{"formula": "splitting of surface-bound NH₃ into surface-bound NH₂ and H on the molybdenum (110) surface already carrying 1.7 cyclopentadienyl ligands per square nanometer", "case": "simulation cell of 1.75 nm² in the surface plane", "xc": "rev-vdW-DF2", "remark": "not checked against measurements", "reaction energy with each species adsorbed separately [eV]": -0.92}
{"formula": "dissociation of adsorbed TaBr₃ into TaBr₂* and Br* on Al-terminated Al₃Ta(110)", "xc": "optB88-vdW//rev-vdW-DF2", "remark": "this method puts whole depositions too far uphill", "reaction energy with each species adsorbed separately [eV]": -0.09}
{"formula": "H-covered Si(001)-2×1, strained by +1.5% in its plane", "case": "reaction H* + H* → H2(g) (recombinative desorption) with one atom from each of two neighbouring top atoms that aren't dimerised (SiH-H and SiH-H), 2.44 nm² cell", "xc": "rev-vdW-DF2//r2SCAN+rVV10", "remark": "not checked against measurements", "ΔE to the non-interacting products (reaction energy) [eV]": 0.19, "ΔE_rxn (adsorbed products, before desorption) [eV]": 0.17, "product desorption energy [eV]": 0.03}
{"formula": "amorphous Si₃N₄, surface groups: 4.3 NH₂/nm² + 4.3 NH/nm²", "case": "reaction N-H* + RuCpEt(CO)2 → N-RuEt(CO)2* + CpH (RuCpEt(CO)2 = dicarbonyl(cyclopentadienyl)(ethyl)ruthenium) at a full inhibitor layer of acetylacetone (enol) (bound by Hacac + NH2* → C5H7O2* + NH3; 3.4 per nm²), less one molecule per cell,, lateral cell area: 1.16 nm²", "xc": "HSE06-D3(BJ)//r2SCAN+rVV10", "remark": "not checked against measurements; its edge-sharing tetrahedra may be unusually reactive; one patch of a glass that a learned potential made; the slab has a lower form", "energy of the adsorbed products relative to the separated reactants [eV]": 1.59}
{"formula": "H-transfer step from adsorbed CHNH to the Ir(111) surface, CHNH* → CNH* + H*", "xc": "r2SCAN+rVV10//rev-vdW-DF2", "remark": "not checked against measurements", "reaction energy with each species adsorbed separately [eV]": 0.09}
{"formula": "MoSi₂(101̄1) surface reaction SiBrI₃* → SiBrI₂* + I* (hexagonal crystal structure, Si-terminated slab)", "xc": "rev-vdW-DF2", "remark": "not checked against measurements; the surface itself rearranges", "reaction energy with each species adsorbed separately [eV]": -1.49}
{"formula": "H-transfer step from adsorbed CH₂OH to the Rh(211) surface, CH₂OH* → CHOH* + H*", "xc": "optB88-vdW//rev-vdW-DF2", "remark": "not checked against measurements", "reaction energy with each species adsorbed separately [eV]": -0.31}
{"formula": "*CH₂NC(CH₃)NC + *O → *CHNC(CH₃)NC + *OH on Co(0001)", "xc": "optB88-vdW//rev-vdW-DF2", "remark": "not checked against measurements", "reaction energy with each species adsorbed separately [eV]": 0.08}
{"formula": "H-transfer step from adsorbed CH₃NHCH₂ to the Ni(111) surface, CH₃NHCH₂* → CH₃NHCH* + H*", "xc": "optB88-vdW//rev-vdW-DF2", "remark": "not checked against measurements", "reaction energy with each species adsorbed separately [eV]": -0.01}
{"formula": "reaction SiCl* → Cl* + Si* on Si-terminated C49-TiSi2(021) (axes a < c < b)", "xc": "optB88-vdW//rev-vdW-DF2", "remark": "not checked against measurements", "reaction energy with each species adsorbed separately [eV]": -0.23}
{"formula": "a-InGaZnO₄ (6.9 OH/nm²)", "case": "reaction O-H* + Ru(tmm)(CO)3 → O-Ru(CO)3(tmm·H)* (Ru(tmm)(CO)3 = tricarbonyl(trimethylenemethane)ruthenium) at a full inhibitor layer of butanethiol (bound by BuSH + OH* → C4H9S* + H2O; 5.2 per nm²), less one molecule per cell,, lateral cell area: 1.16 nm²", "xc": "HSE06-D3(BJ)//r2SCAN+rVV10", "remark": "not checked against measurements; one patch of a glass that a learned potential made; the slab has a lower form", "energy of the adsorbed products relative to the separated reactants [eV]": 2.20}
{"formula": "dissociation of adsorbed PO into adsorbed O and P on Al/Ir-terminated IrAl(110)", "xc": "rev-vdW-DF2", "remark": "not checked against measurements", "reaction energy with each species adsorbed separately [eV]": 0.00}
{"formula": "the reaction SiN* → N* + Si* on Si-terminated TaSi2(10-12)", "xc": "rev-vdW-DF2", "remark": "not checked against measurements; the surface itself rearranges", "reaction energy with each species adsorbed separately [eV]": 0.27}
{"formula": "Ta(NH₂)Br₅_ads → Ta(HBr)(NH)Br₄_ads on TaN(101̄1) (ε phase, N surface termination)", "xc": "rev-vdW-DF2", "remark": "this method puts whole depositions too far uphill", "reaction energy with each species adsorbed separately [eV]": 1.36}
{"formula": "bare TiN(100)", "case": "reaction [C4H9S]* + MoOCl4 → Cl* + [C4H9S]MoOCl3 at a full inhibitor layer of butanethiol (bound by BuSH → C4H9S* + ½ H2; 5.6 per nm²), 1.78 nm² cell", "xc": "rev-vdW-DF2//r2SCAN+rVV10", "remark": "not checked against measurements; other bonds change too; the reference layer relaxed to a lower form", "reaction energy from the separated reactants to the separated products [eV]": 1.22}
{"formula": "surface dissociation step CH₃CN* + * → CH₂CN* + H* on Co/Si-terminated CoSi(100)", "xc": "optB88-vdW//rev-vdW-DF2", "remark": "not checked against measurements", "reaction energy with each species adsorbed separately [eV]": 0.47}
{"formula": "H-transfer step from adsorbed CH₃C(CH₂)CH₃ to the Ru(0001) surface, CH₃C(CH₂)CH₃* → CH₃C(CH₂)CH₂* + H*", "xc": "optB88-vdW//rev-vdW-DF2", "remark": "not checked against measurements", "reaction energy with each species adsorbed separately [eV]": -0.34}
{"formula": "the reaction CO* → C* + O* on Al-terminated θ-CuAl2(001) precovered with 10.9 O per nm²", "case": "1.46 nm² cell", "xc": "rev-vdW-DF2", "remark": "not checked against measurements; the surface itself rearranges; the layer rearranges into a higher form than its reference, and a lower one may exist; an adsorbed state may be short-lived; the layer has a lower arrangement that the search missed; may include a further rebuilding of the surface", "reaction energy with each species adsorbed separately [eV]": -2.68}
{"formula": "surface reaction Mo(NH)I₃(ads) + H(ads) → Mo(NH)I₂(ads) + HI(ads) on Mo/N-terminated β-Mo₂N(001)", "xc": "RPBE//rev-vdW-DF2", "remark": "this method puts whole depositions too far uphill; the program warned about an electronic state", "reaction energy with each species adsorbed separately [eV]": 1.65}
{"formula": "formation of Rh(CH₂CHCH₂)* and CH₃CHCH₂* from Rh(CH₂CHCH₂)₂* and H* on the Si-terminated (011) facet of MnP-type RhSi (b < a < c setting)", "xc": "optB88-vdW//rev-vdW-DF2", "remark": "this method puts whole depositions too far uphill", "reaction energy with each species adsorbed separately [eV]": -0.51}
{"formula": "the reaction cyclo[C(CH)CCHCHCH]* → cyclo[C(CH)CCCHCH]* + H* on Si-terminated IrSi(011) (axes b < a < c)", "xc": "RPBE//rev-vdW-DF2", "remark": "not checked against measurements", "reaction energy with each species adsorbed separately [eV]": 0.32}
{"formula": "CH₃C_ads → CH₃_ads + C_ads on Ni₂Si(100) (δ phase, Ni surface termination, Miller indices for b < a < c)", "xc": "rev-vdW-DF2", "remark": "not checked against measurements", "reaction energy with each species adsorbed separately [eV]": 0.74}
{"formula": "a-TiO₂ (4.1 OH/nm²)", "case": "reaction O-H* + Ti(NMe2)4 → O-Ti(NMe2)3* + HNMe2 (Ti(NMe2)4 = tetrakis(dimethylamido)titanium), lateral cell area: 1.46 nm²", "xc": "r2SCAN+rVV10", "remark": "not checked against measurements; one patch of a glass that a learned potential made", "energy of the adsorbed products relative to the separated reactants [eV]": -2.55, "reaction energy from the separated reactants to the separated products [eV]": -1.88, "by-product desorption energy [eV]": 0.67}
{"formula": "H-transfer step from adsorbed NH₂N to the W(110) surface, NH₂N* → NHN* + H*", "xc": "r2SCAN+rVV10//rev-vdW-DF2", "remark": "not checked against measurements", "reaction energy with each species adsorbed separately [eV]": -0.77}
{"formula": "the reaction RuF2* → RuF* + F* on Ru/Si-terminated CsCl-type RuSi(110)", "xc": "optB88-vdW//rev-vdW-DF2", "remark": "this method puts whole depositions too far uphill", "reaction energy with each species adsorbed separately [eV]": -0.89}
{"formula": "Al(N(CH₃)₂)Cl₂* → Al(N(CH₃)₂)Cl* + Cl* on the Al/Rh-terminated RhAl(110) surface", "xc": "optB88-vdW//rev-vdW-DF2", "remark": "this method puts whole depositions too far uphill", "reaction energy with each species adsorbed separately [eV]": -0.08}
{"formula": "α-cristobalite SiO2(101) with 4.9 single silanols per nm²", "case": "etch step (*NH)(*O)2SiF + H(g) → (*O)2SiHF + *NH• (H• breaking the Si-N back bond, from the Si side; NH in place of one of the site's O neighbours), 1.63 nm² cell", "xc": "r2SCAN+rVV10", "remark": "not checked against measurements; the product is barely a minimum", "E(product) − E(separated reactants) [eV]": 1.51}
{"formula": "Nb(110) with 7.3×10¹⁴ F/cm² on its terrace", "case": "etch step *NbF2 + *F → NbF3(g) (the Nb is an adatom, and takes F from the terrace), lateral cell area of 1.23 nm²", "xc": "r2SCAN+rVV10", "remark": "not checked against measurements; a structure isn't fully relaxed", "ΔEr to the lowest-energy adsorbed product found [eV]": 0.42}
{"formula": "amorphous Al2O3 with 7.2 OH per nm²", "case": "reaction RuCpEt(CO)2 → Ru(C5H5)Et(CO)* + CO (RuCpEt(CO)2 = dicarbonyl(cyclopentadienyl)(ethyl)ruthenium), 1.11 nm² cell", "xc": "HSE06-D3(BJ)//r2SCAN+rVV10", "remark": "not checked against measurements; one patch of a glass that a learned potential made; the slab has a lower form", "energy of the adsorbed products relative to the separated reactants [eV]": 0.39, "reaction energy from the separated reactants to the separated products [eV]": 0.72, "overall reaction energy, separated reactants to separated products (annealed surface) [eV]": 0.60, "by-product desorption energy [eV]": 0.33}
{"formula": "Langmuir–Hinshelwood reaction Pt(CH₃)₂(CO)₂* + H* → Pt(CH₃)(CO)₂* + CH₄* on the Si termination of PtSi(011) (axis convention b < a < c)", "xc": "optB88-vdW//rev-vdW-DF2", "remark": "this method puts whole depositions too far uphill", "reaction energy with each species adsorbed separately [eV]": -0.34}
{"formula": "the reaction Ni(CH3CH(CH3)NCHCNCH(CH3)CH3)* → Ni* + CH3CH(CH3)NCHCNCH(CH3)CH3* on Si-terminated NiSi2(111)", "xc": "RPBE//rev-vdW-DF2", "remark": "this method puts whole depositions too far uphill", "reaction energy with each species adsorbed separately [eV]": -0.02}
{"formula": "surface dissociation step CH₃N(CH₃)CH₂CHN(CH₃)CH₃* + * → CH₃N(CH₃)CH₂CN(CH₃)CH₃* + H* on Al/Ni-terminated NiAl(110)", "xc": "RPBE//rev-vdW-DF2", "remark": "not checked against measurements", "reaction energy with each species adsorbed separately [eV]": 0.39}